An O atom (neighbours Ga at 2.04 Å (which has 5 O), In at 2.05 Å (5 O), In at 2.18 Å (6 O); 2.61 Å from the defect) at interstitial H (charge -1; as H on metal; nearest metals Zn at 1.7 Å, Zn at 1.7 Å, In at 2.6 Å, Ga at 3.3 Å and Zn at 3.3 Å) in amorphous InGaZnO4 was studied in r2SCAN meta-GGA (remark: such values missed their lab check; a learned potential made the glass; usually not the lowest form at this charge), where its ¹⁷O C_Q equals -4.82 MHz and its EFG asymmetry parameter η equals 0.65.